Computed values

DFT-PBE gives HfZr2Nb2O10 (R-3m) (-1% biaxial strain in the (0001) plane) (remark: doubtful) an average DOS within approximately ±0.4 eV of the Fermi level of 0.514 states/eV per atom.
RPBE gives PdIrFe2 (P4/mmm, #123) (-1.6% biaxial strain parallel to (001)) (remark: doubtful: the average over energy may be far from the value at the Fermi level itself, and can even change the other way) an average DOS within approximately ±0.4 eV of the Fermi level of 0.770 states/eV per atom.